First-principles data

Task: estimate the HISS result for the (11-20) surface plane of Mo3Ru5 (P-6m2) (film 6.8 angstroms in thickness) (remark: doubtful: it includes the strain energy of another functional's geometry).
Answer: specific surface energy 3.1 J/m2

Task: estimate the DFT (r2SCAN) result for the (1 0 0) surface plane of orthorhombic lanthanum yttrium oxide (Pnma) (film 9.1 angstroms in thickness).
Answer: conduction band minimum below the vacuum level 1.8 eV

Task: estimate the DFT-PBEsol result for P substituting for S (next to 2 Ac, 1 La and 3 Rb) in Rb2AcLaS4 (P2/m) (1 in 16).
Answer: calculated maximum bandgap in the neighbourhood of the Fermi energy 1.733 eV and calculated energy gap between occupied and unoccupied states 0.102 eV

Task: estimate the DFT (LDA) result for V_Zr (q = 0) (11-fold site) in Zr5Zn2Sn (Fmmm) (32-atom supercell, referenced to the pure elements) (remark: doubtful: it includes the strain energy of another functional's geometry).
Answer: defect formation energy 2.7 eV

Task: estimate the MACE-MPA-0 (machine-learned potential) result for Ir2Co2PbGeO12 (P31m).
Answer: volume 11 Å³ per atom

Task: estimate the DFT (r2SCAN) result for the (1 1 0) surface plane of SrLa5In4 (P4/mmm) (film 5.5 angstroms in thickness).
Answer: E_vac − EF 3.0 eV

Q: What does DFT (r2SCAN) give for SrCaSe2S2 (Pnc2)?
A: The formation energy from the elements is -1.5 eV/atom.

Q: What does SevenNet-l3i5 (machine-learned potential) give for Mo substituting for Ti in TiNb2Al2 (P4/mbm) (1 in 6)?
A: The substitution energy is 0.3 eV.

Q: What does r2SCAN+SOC give for V_Pt (q = 0) (site 1 of 3) in WPt5 (Cmmm) (36-atom supercell)?
A: The DOS near EF (about ±0.4 eV) is 0.762 states/eV per atom.

Task: estimate the DFT (r2SCAN) result for Ba_K in KAuBr6 (P-1) (on 1 of 4 sublattice sites).
Answer: substitution energy -2.5 eV

Task: estimate the HSE12s result for an ultrathin sheet of Ge3As2P (C2/m) (layer count 1).
Answer: calculated energy band gap 2.3 eV

Task: estimate the vdW-DF-cx result for ditungsten trinitride (Cm) (remark: doubtful: the average over energy may be far from the value at the Fermi level itself, and can even change the other way).
Answer: DOS near EF (about ±0.4 eV) 0.111 states/eV per atom

Task: estimate the DFT-PBEsol result for SrSn2Te3 (Pmc21) (remark: without LO-TO splitting).
Answer: top zone-centre optical mode 149 cm^-1

Task: estimate the DFT (r2SCAN) result for the (11-20) surface plane of HgSnS (P3m1) (film 3.9 angstroms in thickness).
Answer: ionization potential (IP) 5.3 eV

Q: What does hybrid DFT (HSE06) give for Ag_i (q = 0) in Ca5Ag (C2/m) (36-atom supercell)?
A: The DOS near EF (about ±0.4 eV) is 0.800 states/eV per atom.

Task: estimate the DFT-PBEsol result for the (1 0 0) surface plane of SrMnPdAs2 (I-4m2) (film 8.3 angstroms in thickness).
Answer: E_vac − EF 4.0 eV

Q: What does hybrid DFT (HSE06) give for Gd_Al (q = 0) in gadolinium aluminate (R-3c) (40-atom supercell, referenced to the pure elements) (remark: doubtful: it includes the strain energy of another functional's geometry)?
A: The defect formation energy is 3.5 eV.

Q: What does DFT (r2SCAN) give for V_Si (q = 0) in Pd4Ni2Ge2Si (Amm2) (36-atom supercell, referenced to the pure elements)?
A: The defect formation energy is 3.4 eV.

Q: What does hybrid DFT (HSE06) give for Al4InAs2Sb3 (Cm) (remark: doubtful: it includes the strain energy of another functional's geometry)?
A: The energy relative to the composition-weighted average of In5As2Sb3 and Al5As2Sb3 in their Cm forms is 3.924 meV atom⁻¹.

Q: What does hybrid DFT (HSE06) give for the (1 1 0) surface plane of Hf5Mn4Ga (P4/mmm) (film 4.5 angstroms in thickness) (remark: doubtful: it includes the strain energy of another functional's geometry)?
A: The specific surface energy is 1.3 J/m2.

Task: estimate the HSE06+SOC result for Fe_Cd in cadmium cyanamide (R-3m) (on 1 of 13 sublattice sites) (remark: doubtful).
Answer: calculated maximum bandgap in the neighbourhood of the Fermi energy 3.119 eV

Task: estimate the DFT-PBEsol result for TiRh5Ga4 (P4/mmm).
Answer: DOS near EF (about ±0.2 eV) 0.443 states/eV per atom

Task: estimate the hybrid DFT (HSE06) result for Bi_Te in ZnInAsTe (R3m) (on 1 of 7 sublattice sites) (remark: doubtful).
Answer: net spin magnetization integrated over the cell 0.250 μ_B and maximum spin magnetic moment on a single atom 0.062 μ_B

Task: estimate the PET-OMat-S (machine-learned potential) result for Fe2Pd4SeS3 (Cm).
Answer: formation energy from the elements -0.3 eV/atom

Task: estimate the PET-OMat-S (machine-learned potential) result for Al2PAs (Pca21).
Answer: polycrystalline shear modulus in the Voigt-Reuss-Hill approximation 44.54 GPa, VRH Young's modulus 110.8 GPa, νH 0.243, Vickers hardness (empirical model) 6.725 GPa, polycrystalline longitudinal elastic wave velocity vl 6.339 km/s and transverse elastic wave velocity in the polycrystal 3.692 km/s

Q: What does HISS+SOC give for the (11-20) surface of Hf2CN4 (P-3m1) (8.8 Å film)?
A: The ionization potential (IP) is 6.0 eV.

Task: estimate the r2SCAN+rVV10 result for the (100) surface of RbLiBr2 (Immm) (10.7 Å film).
Answer: conduction band minimum below the vacuum level 1.6 eV

Task: estimate the DFT-PBEsol result for Ag substituting for Al in Fe3Al (Fm-3m) (25% Ag).
Answer: DOS near EF (about ±0.4 eV) 0.988 states/eV per atom, spin polarisation in the vicinity of the Fermi level -33.26 %, net spin magnetization integrated over the cell 24.92 μ_B and maximum spin magnetic moment on a single atom 2.445 μ_B

Q: What does GW (G₀W₀@PBE) give for Se_i (q = 0) in CaMg5Se6 (C2/m) (36-atom supercell)?
A: The calculated maximum bandgap in the neighbourhood of the Fermi energy is 3.035 eV and the calculated energy gap between occupied and unoccupied states is 3.035 eV.

Task: estimate the DD-PBE0 result for lithium selenate (P4122).
Answer: calculated energy band gap 4.9 eV

Task: estimate the PET-MAD-S 1.6 (machine-learned potential) result for Hf4Ta2NbC7 (C2/m).
Answer: transverse elastic wave velocity in the polycrystal 3.629 km/s and θD^el 524.8 K

Q: What does DFT (r2SCAN) give for CoNi3Cu2 (P-3m1)?
A: The c13 is 108.6 GPa, the c33 is 349.9 GPa, the c44 is 64.82 GPa, the maximum spin magnetic moment on a single atom is 2.073 μ_B, the νH is 0.320 and the polycrystalline longitudinal elastic wave velocity vl is 5.730 km/s.